4H-SiC (space group P63mc), S on C's site next to interstitial O, 4H polytype, charge 0, on the C site with 4 Si at 1.89 Å by r2SCAN meta-GGA (remark: such values missed their lab check; the frozen core may make Si's shifts 10 to 20% too large) => initial-state Si 2p core-level shift (CLS) in binding energy vs. pristine bulk, mean over 2 atoms 1.7 Å from the defect centre 0.38 eV, Si 2p EB(defective) − EB(pristine) in the initial-state picture for an atom 2.7 Å from the defect centre -0.11 eV, Si 2p binding energy shift from the defect-free crystal in the initial-state approximation, for one atom 2.8 Å from the defect centre (lower value of 2 site types at this distance) 0.23 eV, Si 2p BE(defective) − BE(pristine), initial state only, single atom, higher-valued of 2 kinds of site at 2.8 Å from the defect centre 0.64 eV, Si 2p EB(defective) − EB(pristine) in the initial-state picture for an atom 2.9 Å from the defect centre 0.50 eV, initial-state Si 2p core-level shift (CLS) in binding energy vs. pristine bulk, mean over 2 atoms 3.7 Å from the defect centre -0.03 eV
beta-Si3N4 (space group P63/m), C on Si's site next to Ti on Si's site, charge -2 by r2SCAN meta-GGA (remark: such values missed their lab check; the ground state's spin is unsure) => Si 2p EB(defective) − EB(pristine) in the initial-state picture for an atom 2.8 Å from the defect centre -0.93 eV, N 1s binding energy shift from the defect-free crystal in the initial-state approximation, for one atom 2.8 Å from the defect centre (lower value of 2 site types at this distance) -1.40 eV, N 1s BE(defective) − BE(pristine), initial state only, single atom, higher-valued of 2 kinds of site at 2.8 Å from the defect centre -1.33 eV, Si 2p EB(defective) − EB(pristine) in the initial-state picture for an atom 2.9 Å from the defect centre -0.75 eV, N 1s EB(defective) − EB(pristine) in the initial-state picture for an atom 3.1 Å from the defect centre -0.99 eV, Si 2p EB(defective) − EB(pristine) in the initial-state picture for an atom 3.4 Å from the defect centre -0.95 eV